HSE06 on r²SCAN geometries predicts that a Zn atom (bonded to 5 O at 2.02 to 2.22 Å) (the higher in coupling of 2 such) in amorphous multicomponent oxide with In, Ga and Zn cations in a mole ratio of 4:1:1 (pristine, quenched model 4) (remark: such values missed their lab check; a learned potential made the glass) has a quadrupole coupling C_Q of ⁶⁷Zn of 15.8 MHz.

r²SCAN+rVV10 predicts that MoOCl4 adsorbed on hydroxylated anatase TiO2(001), with 4.7 terminal OH per nm² (coverage 0.78 per nm², intact) (remark: the real surface's reconstruction is left out) has a deformation energy of the surface of 0.21 eV, a deformation energy of the adsorbate of 0.25 eV, an interaction energy of the deformed adsorbate and surface of -1.60 eV, a nonlocal dispersion term of the adsorption energy of -0.43 eV, a zero-point energy change on adsorption of 0.02 eV and a highest harmonic wavenumber of the adsorbate of 1042 cm-1.

transition-state theory on r²SCAN+rVV10 predicts that the reaction Ru(EtCp)2 → C14H17Ru* + H* (by C-H scission; Ru(EtCp)2 = bis(ethylcyclopentadienyl)ruthenium) at a full inhibitor layer of benzotriazole (bound by benzotriazole → C6H4N3* + ½ H2; 4.7 per nm²), less one molecule per cell, on clean Cu(111) surface (1.48 nm² surface unit cell, gas-phase pressure of 10 Pa) (remark: not checked against measurements; assumes that the H is carried off; the inhibitors move aside, over an unknown barrier; with estimated vibrations) has a log10 of the net rate per site in s⁻¹, ignoring competing reactions (150 °C) of -22.8, a log10 of the net rate per site in s⁻¹, ignoring competing reactions (250 °C) of -18.5 and a log10 of the net rate per site in s⁻¹, ignoring competing reactions (350 °C) of -15.6.

optB88-vdW//r²SCAN+rVV10 gives pentakis(dimethylamido)tantalum adsorbed on a full inhibitor layer of butanethiol (bound by BuSH → C4H9S* + ½ H2; 5.7 per nm²), less one molecule per cell, on clean Ru(0001) surface (surface cell area 1.57 nm²) (remark: not checked against measurements) a molecular adsorption energy (negative if bound) of -0.97 eV.

r²SCAN ΔSCF on r²SCAN+rVV10 geometries predicts that a C atom (bonded to 3 H and N; one of 3 alike) of intact adsorbed NMe3 on hydroxylated monoclinic HfO2(-111), with 2.3 terminal OH and 2.3 bridging OH per nm² (coverage 0.76 per nm²) (remark: not checked against measurements) has a core-level C 1s binding-energy shift (relative to C bonded to 3 H and N in gaseous NMe3) of -0.76 eV, an initial-state part of the C 1s shift (relative to C bonded to 3 H and N in gaseous NMe3) of 0.55 eV and a final-state (screening) part of the C 1s shift (relative to C bonded to 3 H and N in gaseous NMe3) of -1.31 eV.

rev-vdW-DF2 predicts that the reaction hfac* + O* → CF3C(O)CC(CF3)O* + OH* on Rh(111) (hfac: hexafluoroacetylacetonate) has a C-H distance in the transition state (breaking bond) of 1.38 Å, a H-O distance in the transition state (forming bond) of 1.26 Å, a magnitude of the transition state's imaginary frequency (rigid slab) of 1307 cm-1, a net Bader charge on the adsorbate in the transition state of -1.30 e and a zero-point correction to the forward barrier of -0.14 eV.

HSE predicts that C replacing O (CO) in rutile SnO₂ (lowest-energy configuration for each charge state) (remark: the supercell may bias an open shell's anisotropy; not checked against measurements) has a transition level above the valence band top at a hydrostatic volume change of -1.5% (+2/-1) of 2.528 eV, a transition level above the valence band top at a hydrostatic volume change of +1.5% (+2/-1) of 2.502 eV, a transition level above the valence band top at -2% biaxial strain in the (001) plane (+2/-1) of 2.628 eV, a transition level above the valence band top at +2% biaxial strain in the (001) plane (+2/-1) of 2.442 eV, a transition level above the valence band top at -1% strain under uniaxial stress along [100] in the most favourable orientation (+2/-1) of 2.535 eV and a transition level above the valence band top at +1% strain under uniaxial stress along [100] in the most favourable orientation (+2/-1) of 2.516 eV.

PBEsol at r²SCAN's lattice predicts that a C substitutional neighboring an interstitial C atom (C(Si)–Cᵢ) in c-Si (charge 0, D2d symmetry, local vibrational mode: the 2nd highest of 3, 2-fold degenerate) (remark: the ground state's spin is unsure) has a harmonic wavenumber (64-site cell, one k-point) of 744 cm-1.

HSE06 on r²SCAN geometries gives an O atom (of a hydroxyl; neighbours Ga at 1.92 Å (which has 5 O), Ga at 2.06 Å (5 O); H at 0.979 Å; 0.98 Å from the defect) at interstitial H (charge -1; as a hydroxyl; nearest metals Ga at 2.4 Å, Ga at 2.6 Å, Zn at 2.9 Å, In at 2.9 Å and Zn at 3.0 Å) in am-InGaZnO₄ (remark: such values missed their lab check; a learned potential made the glass; it may ionize in a larger cell; metals trap two of the electrons, and in HSE06 such forms are almost never as stable as charge +1; includes a lasting rearrangement of the glass) a quadrupole coupling C_Q of ¹⁷O of 7.26 MHz and a field-gradient asymmetry η of 0.69.

PBEsol on r²SCAN+rVV10 geometries predicts that perovskite (BaTiO₃)_8 containing 3 substitutional Ca at Ba positions (Pmm2 (No. 25), one unstressed SQS cell, pseudocubic setting with a ≤ b ≤ c) (remark: this method missed its lab check) has an optical permittivity along a of 6.16, an optical permittivity along b of 6.17 and an optical permittivity along c of 5.45.

r²SCAN gives an interstitial C atom (Cᵢ) in β-Ga₂O₃ (C2/m) (in the q = +2 charge state) (remark: such values missed their lab check) an initial-state O 1s binding-energy shift from the perfect crystal (one atom 1.3 Å from the defect's centre, the lower in value of 2 sorts there) of 2.50 eV, an initial-state O 1s binding-energy shift from the perfect crystal (one atom 1.3 Å from the defect's centre, the higher in value of 2 sorts there) of 3.04 eV, an initial-state O 1s binding-energy shift from the perfect crystal (one atom 2.6 Å from the defect's centre, the lower in value of 2 sorts there) of 0.65 eV, an initial-state O 1s binding-energy shift from the perfect crystal (one atom 2.6 Å from the defect's centre, the higher in value of 2 sorts there) of 0.78 eV, an initial-state O 1s binding-energy shift from the perfect crystal (one atom 2.8 Å from the defect's centre) of 0.64 eV and an initial-state O 1s binding-energy shift from the perfect crystal (one atom 2.9 Å from the defect's centre) of 0.65 eV.

GGA-PBEsol predicts that w-Al₀.₆₇Sc₀.₃₃N with 2.08% As on the anion sublattice (zero stress, one Al₃₂Sc₁₆N₄₇As special quasirandom structure (SQS)) (remark: the same calculation in r2SCAN+rVV10 missed its lab check) has an optical permittivity perpendicular to c of 5.56 and an optical permittivity along c of 5.94.

r²SCAN predicts that an isolated 0.64 nm thick (100) slab of Mo2 N1 (I4₁/amd) (3-layer slab) has a relaxed interlayer spacing (layers 1 and 2 from the top) of 2.102 Å and a relaxed interlayer spacing (layers 2 and 3 from the top) of 2.102 Å.

B2GP-PLYP-D3(BJ)//ωB97X-D3(BJ) predicts that the gas-phase dissociative electron attachment e⁻ + ZnEt2(py) → ZnEt(py) + C2H5⁻ (py: pyridine) (remark: not checked against measurements) has a thermochemical threshold energy at 0 K of 3.11 eV.

ωB97M-V/SMD//B3LYP-D4 gives the aqueous cleavage of the Si-Cl bond of Si(OSiH3)2(OH)-Cl (a cluster model of SiO2 with leftover Cl) by water (alt. to lowest path found, direct mechanism with no adduct intermediate, pure H₂O, 3 additional explicit H₂O) (remark: this method missed its lab check) a Gibbs energy barrier at 25 °C (largest rise from the reactants or any minimum reached first) of 45.2 kJ/mol.

r²SCAN + SOC + Boltzmann transport with a constant mean free path gives C1 Nb2 (P3̄m1) (crystal structure from r2SCAN) (remark: the same calculation in r2SCAN missed its lab check; the lattice has imaginary phonons at 295 K in one or more functionals) an apparent carrier density from the size of the mean Hall coefficient at 295 K of 0.319 ×10²² cm⁻³ and a Hall mobility at 295 K per nm of mean free path of 7.32 cm²/(V s).